{"compound": "the aqueous equilibrium [MoO3(OH)]⁻ + C4H6O5 ⇌ [MoO2(C4H4O5)(OH)(H2O)]⁻", "system": "ligand, in any protonation state: L-malate", "method": "ωB97M-V/SMD//B3LYP-D4 with 12 explicit outer waters plus a DLPNO-CCSD(T) correction found without them", "remark": "not checked against measurements, and ωB97M-V/SMD's mean absolute error on binding constants is 2.5 log units", "log_10 K (25 °C)": 3.0}
{"compound": "addition of C9H7NO to [WO3(OH)]⁻ in water to give [WO2(C9H6NO)(OH)2]⁻", "system": "ligand, in any protonation state: 8-hydroxyquinolinate", "method": "PBE0-D3(BJ)/SMD//B3LYP-D4 with 12 explicit outer waters", "remark": "not checked against measurements, and ωB97M-V/SMD's mean absolute error on binding constants is 2.5 log units", "log_10 K (25 °C)": 6.1}
{"compound": "[TiO(C3H2O4)(OH)2]²⁻(aq) + C3H4O4(aq) ⇌ [Ti(C3H2O4)2(OH)2]²⁻(aq) + H2O", "system": "ligand, in any protonation state: malonate", "method": "ωB97M-V/SMD//B3LYP-D4 with no outer waters", "remark": "not checked against measurements, and ωB97M-V/SMD's mean absolute error on binding constants is 9.3 log units", "log_10 K (25 °C)": 13.2, "standard Gibbs energy of reaction (ΔrG°) at 25 °C [kJ mol⁻¹]": -75.4}
{"compound": "binding of neutral C5H9NO4 to [Hf(OH)4(H2O)2] in water yielding [Hf(C5H7NO4)(OH)2(H2O)2] and 2 H2O", "system": "ligand, in any protonation state: L-glutamate", "method": "ωB97M-V/C-PCM//B3LYP-D4 with no outer waters", "remark": "not checked against measurements, and ωB97M-V/SMD's mean absolute error on binding constants is 9.3 log units", "log_10 K (25 °C)": 11.7}
{"compound": "aqueous [TaO(OH)4(H2O)]⁻ + C2H4O3 ⇌ [Ta(C2H2O3)(OH)4]⁻ + 2 H2O", "system": "ligand, in any protonation state: glycolate", "method": "LC-ωPBE-D3(BJ)/SMD//B3LYP-D4 with no outer waters", "remark": "not checked against measurements, and ωB97M-V/SMD's mean absolute error on binding constants is 9.3 log units", "log_10 K (25 °C)": 12.5}
{"compound": "formation of [Zr(C2H5O2)(OH)(H2O)5]²⁺ from [Zr(OH)2(H2O)6]²⁺ and C2H6O2 with release of 2 H2O in aqueous solution", "system": "ligand, in any protonation state: ethylene glycol", "method": "r2SCAN-D4/SMD//B3LYP-D4 with 12 explicit outer waters", "remark": "not checked against measurements, and ωB97M-V/SMD's mean absolute error on binding constants is 2.5 log units", "log_10 K (25 °C)": 2.4}
{"compound": "the aqueous equilibrium [MoO2(C2O4)(OH)(H2O)]⁻ + C2H2O4 ⇌ [MoO2(C2H2O4)(C2O4)(OH)]⁻ + H2O", "system": "ligand, in any protonation state: oxalate", "method": "ωB97M-V/SMD//B3LYP-D4 with 12 explicit outer waters", "remark": "not checked against measurements, and ωB97M-V/SMD's mean absolute error on binding constants is 2.5 log units", "log_10 K (25 °C)": -1.7, "standard Gibbs energy of reaction (ΔrG°) at 25 °C [kJ mol⁻¹]": 9.7}
{"compound": "aqueous [Ge(OH)5]⁻ + C2H6O2 ⇌ [Ge(C2H4O2)(OH)3]⁻ + 2 H2O", "system": "ligand, in any protonation state: ethylene glycol", "method": "PBE0-D3(BJ)/SMD//B3LYP-D4 with no outer waters", "remark": "not checked against measurements, and ωB97M-V/SMD's mean absolute error on binding constants is 9.3 log units", "log_10 K (25 °C)": 3.2}
{"compound": "reaction of [WO2(C2H3O2)(OH)2(H2O)]⁻ with C2H4O2 in water to give [WO2(C2H3O2)2(OH)(H2O)]⁻ and H2O", "system": "ligand, in any protonation state: acetate", "method": "PBE0-D3(BJ)/SMD//B3LYP-D4 with no outer waters", "remark": "not checked against measurements, and ωB97M-V/SMD's mean absolute error on binding constants is 9.3 log units", "log_10 K (25 °C)": -1.7}
{"compound": "ligand exchange reaction [Hf(C5H7O2)(OH)(H2O)4]²⁺ + C5H8O2 → [Hf(C5H7O2)2(H2O)4]²⁺ + H2O in water", "system": "ligand, in any protonation state: acetylacetonate", "method": "PBE0-D3(BJ)/SMD//B3LYP-D4 with 12 explicit outer waters", "remark": "not checked against measurements, and ωB97M-V/SMD's mean absolute error on binding constants is 2.5 log units", "log_10 K (25 °C)": 2.8}
{"compound": "reaction [MoO4]²⁻ + C7H6O3 ⇌ [MoO3(C7H4O3)(H2O)]²⁻ in aqueous solution", "system": "ligand, in any protonation state: salicylate", "method": "ωB97M-V/C-PCM//B3LYP-D4 with no outer waters", "remark": "not checked against measurements, and ωB97M-V/SMD's mean absolute error on binding constants is 9.3 log units", "log_10 K (25 °C)": 1.4}
{"compound": "reaction [TiO(OH)4]²⁻ + C3H6O3 ⇌ [TiO(C3H4O3)(OH)2]²⁻ + 2 H2O in aqueous solution", "system": "ligand, in any protonation state: L-lactate", "method": "LC-ωPBE-D3(BJ)/SMD//B3LYP-D4 with no outer waters", "remark": "not checked against measurements, and ωB97M-V/SMD's mean absolute error on binding constants is 9.3 log units", "log_10 K (25 °C)": 16.3}
{"compound": "aqueous [As(C6H4O2)(OH)4]⁻ + C6H6O2 ⇌ [As(C6H4O2)2(OH)2]⁻ + 2 H2O", "system": "ligand, in any protonation state: catecholate", "method": "ωB97M-V/C-PCM//B3LYP-D4 with no outer waters", "remark": "not checked against measurements, and ωB97M-V/SMD's mean absolute error on binding constants is 9.3 log units", "log_10 K (25 °C)": 6.9}
{"compound": "binding of neutral C6H6O2 to [MoO(OH)3(H2O)] in water yielding [MoO(C6H4O2)(OH)(H2O)] and 2 H2O", "system": "ligand, in any protonation state: catecholate", "method": "LC-ωPBE-D3(BJ)/SMD//B3LYP-D4 with no outer waters", "remark": "not checked against measurements, and ωB97M-V/SMD's mean absolute error on binding constants is 9.3 log units", "log_10 K (25 °C)": 5.4}
{"compound": "binding of neutral C2H5NO2 to [Ru(OH)4(H2O)2] in water yielding [Ru(C2H4NO2)(OH)3(H2O)] and 2 H2O", "system": "ligand, in any protonation state: glycinate", "method": "LC-ωPBE-D3(BJ)/SMD//B3LYP-D4 with no outer waters", "remark": "not checked against measurements, and ωB97M-V/SMD's mean absolute error on binding constants is 9.3 log units", "log_10 K (25 °C)": 12.8}
{"compound": "the aqueous equilibrium [MoO3(C3H2O4)(H2O)]²⁻ + C3H4O4 ⇌ [MoO2(C3H2O4)(C3H3O4)(OH)]²⁻ + H2O", "system": "ligand, in any protonation state: malonate", "method": "ωB97M-V/C-PCM//B3LYP-D4 with no outer waters", "remark": "not checked against measurements, and ωB97M-V/SMD's mean absolute error on binding constants is 9.3 log units", "log_10 K (25 °C)": 8.6}
{"compound": "the aqueous equilibrium [WO2(C2O4)(OH)(H2O)]⁻ + C2H2O4 ⇌ [WO2(C2HO4)(C2O4)(H2O)]⁻ + H2O", "system": "ligand, in any protonation state: oxalate", "method": "r2SCAN-D4/SMD//B3LYP-D4 with 12 explicit outer waters", "remark": "not checked against measurements, and ωB97M-V/SMD's mean absolute error on binding constants is 2.5 log units; a structure keeps a stray imaginary mode; a species may have a lower form", "log_10 K (25 °C)": -8.4}